At the transition-state theory on HSE06-D3(BJ)//r2SCAN+rVV10 level, the reaction Ru(tmm)(CO)3 → Ru(tmm)(CO)2* + CO (Ru(tmm)(CO)3 = tricarbonyl(trimethylenemethane)ruthenium) on (101) face of α-cristobalite (SiO2) bearing 4.9 silicon–hydrogen bonds per square nanometer (surface cell area 1.63 nm², p = 10 Pa) (remark: r2SCAN+rVV10 missed its lab check on sticking probabilities; a higher saddle may lie on the way) shows an Arrhenius activation energy Ea with the adsorbed state as initial state, T = 250 °C of 1.86 eV, a base-10 logarithm of the unimolecular rate constant from the adsorbed state in s⁻¹ at 250 °C of -4.1 and a log10 of the fraction of impinging molecules that react at 250 °C of -17.3.

According to DFT (PBEsol), Zr-doped SrTiO3 perovskite (1 Zr replacing Ti per 4 f.u.) ((001)-oriented film under +2% epitaxial strain, P1 symmetry, pseudocubic axes a ≤ b, monodomain at 0 K and fixed strain) (remark: the same calculation in r2SCAN+rVV10 missed its lab check; for one orientation of the dopants; the cell is polar, so this may be a frozen ferroelectric's response; omits the quantum motion that keeps real SrTiO3 non-polar) has a lowest eigenvalue of ε(0) of 51.1, an intermediate principal static relative permittivity of 65.8 and a highest principal value of the static permittivity tensor of 69.5.

At the transition-state theory on optB88-vdW//r2SCAN+rVV10 level, B2H6 adsorbed on H-terminated Si(110) (one H per top-layer Si atom) (surface cell area 1.25 nm², p = 10 Pa) (remark: not checked against measurements) shows a log10(equilibrium coverage) of the molecularly adsorbed species at 250 °C, as a fraction of sites and with reactions neglected of -8.1.

According to r2SCAN-D4/SMD//B3LYP-D4, the breaking of the Si-O bond of SiF2-O by HF under aqueous conditions in strained SiO2 modeled as the cyclic cluster SiF2O(SiH2O) (etchant conc. 1 M, 3 added explicit waters, 2nd alternate to the lowest path located, associative type) (remark: this method missed its lab check; rough, as a constrained structure stands in for a saddle) has a Gibbs energy of activation at 25 °C taken as the largest increase from the reactants or any preceding minimum of 39.3 kJ mol⁻¹.

According to HSE06 on r2SCAN geometries, an O atom (bonded to 3 In and 1 Zn; 3.16 Å from the defect) at an O vacancy holding two H (charge 0; as two H on metals; the missing O was bonded to 1 In, 1 Ga and 1 Zn; nearest metals Ga at 1.7 Å, Zn at 1.8 Å, In at 2.7 Å, Zn at 2.8 Å and In at 3.5 Å) in low-density amorphous structure of InGaZnO4 at 5.24 grams per cubic centimetre (remark: such values missed their lab check; a learned potential made the glass) has a C_Q(¹⁷O) of 3.18 MHz.

At the r2SCAN+rVV10 level, NH2 on Se's site in free-standing monolayer 2H-MoSe2 (remark: not checked against measurements) shows a formation energy when neutral (from N2 gas, H2 gas and solid Se) of 1.11 eV.

According to scalar-relativistic CCSD(T), an isolated neutral N–W atom pair (zero of energy at infinitely separated atoms, lowest electronic state obtained) (remark: not checked against measurements) has an interatomic potential energy U(r) at r = 0.5 Å of 769.9 eV and an interatomic potential energy U(r) at r = 0.6 Å of 423.6 eV.

At the r2SCAN on r2SCAN+rVV10 geometries level, a Cl atom (bonded to 3 Mo of the surface) of reacted BCl3 (split into BCl2 (on Mo and O) and Cl (on Mo)) on Mo(110) with half a monolayer of O adsorbed at three-fold hollows in a (2×1) pattern (at a coverage of 0.89/nm²) (remark: other products may be lower) shows a ground-state Bader charge of Cl of -0.55 e, a Q_Bader of Cl (final state, incl. core-hole charge) of -0.04 e and a ΔN_Bader of the adsorbate (core-hole state minus ground state, overestimates charge transfer) of 0.50.

At the BEEF-vdW on rev-vdW-DF2 geometries level, an ordered monolayer of the aminosilane C16H21NSi (O-H* + R-SiMe2(NMe2) → O-SiMe2R* + HNMe2, R = biphenyl-4-yl) on hydroxylated α-Al2O3(0001), with 15.3 bridging OH per nm² (2.04 molecules per nm², 2 per cell) (remark: not checked against measurements) shows an average reaction energy per adsorbate (uncoated surface and gas as reference, negative = favourable) of -0.50 eV.

At the optB88-vdW//rev-vdW-DF2 level, SiBrCl2* on Si-terminated TaSi2(10-12) (remark: the same calculation in rev-vdW-DF2 missed its lab check; some starts fell apart, so it may be short-lived) shows an E_form using HCl, SiH4, HBr and H2 gases as references of -3.45 eV.

At the PBEsol on r2SCAN+rVV10 geometries level, anatase TiO2 (101) (bulk I41/amd, free-standing slab, 4 cation layers) (2×1 slab, coverage of 5 H2O per 39 Å² on each face) (remark: not checked against measurements; these methods wrongly put other TiO2 phases below rutile) shows a formation energy from bulk rutile (P42/mnm) and free H2O molecules at 0 K of -389.2 meV per cation and a relative energy of the corresponding bulk phase (bulk rutile, P42/mnm, taken as zero) of -63.4 meV per cation.

At the rev-vdW-DF2 level, Si-terminated NiSi2(111) with O at the transition state for inward diffusion (oxygen coverage 2.0 nm⁻², connecting the most favorable sites on the surface and at most 2.58 Å beneath it) shows an O height above the topmost atoms of the clean surface of -1.49 angstrom, a shortest O–Si distance of 1.71 angstrom, a shortest O–Ni distance of 2.01 angstrom and a Bader effective charge of O of -1.60 e.

According to HSE06 on r2SCAN geometries, an O atom (bonded to 1 In, 1 Ga and 1 Zn; 3.60 Å from the defect) at an O vacancy holding one H (charge -1; as H on metal; the missing O was bonded to 1 In, 1 Ga and 2 Zn; nearest metals Ga at 1.5 Å, In at 1.9 Å, Zn at 2.2 Å, In at 3.0 Å and In at 3.6 Å) in amorphous 2:1:2 indium-gallium-zinc oxide (remark: such values missed their lab check; a learned potential made the glass; metals trap two of the electrons, and in HSE06 such forms are almost never as stable as charge +1) has a C_Q(¹⁷O) of 4.99 MHz.

According to ωB97X-D3(BJ), gaseous InCl(OH2) (name: aquachloroindium) has a ZPE correction of 0.682 eV, a lowest harmonic vibrational wavenumber of 143 cm^-1 and a highest harmonic frequency of 3906 cm^-1.

At the hybrid DFT (HSE06) level, an O vacancy near the interface of a HfO2 and SiO2 bilayer on Si(001), HfO2 outermost (0.3 Å into the Si from interface 1, the upper (001) face of Si against SiO2, total charge 0, reaction: among the atoms of Si-Si + HCl, a step that breaks Si-Si, Hf-Cl and O-H and forms Si-H, Si-Cl and Si-H) (remark: one path at one site in one model; an end point may not be fully relaxed; the path dips below its end; not checked against measurements) shows a FS energy referenced to the separated reactants, neutral site and gas-phase HCl of 0.29 eV.

At the CCSD(T)//ωB97X-D3(BJ) level, the gas-phase ion-pair process e⁻ + SbH2(NCO) → SbH2⁺ + NCO⁻ + e⁻ (remark: not checked against measurements) shows a thermodynamic threshold (T = 0 K) of 8.21 eV.